Formula, System, Theory, dNN(Ir–Sb) at q = 0 [angstrom], off-centre displacement of the Ir atom at charge 0 [angstrom], dNN(Ir–Sb) at q = -1 [angstrom], off-centre displacement of the Ir atom at charge -1 [angstrom], dNN(Ir–Sb) at q = -2 [angstrom], off-centre displacement of the Ir atom at charge -2 [angstrom]
aluminum antimonide (AlSb), Ir_Al, DFT-HSE06, 2.55, 0.25, 2.56, 0.22, 2.55, 0.23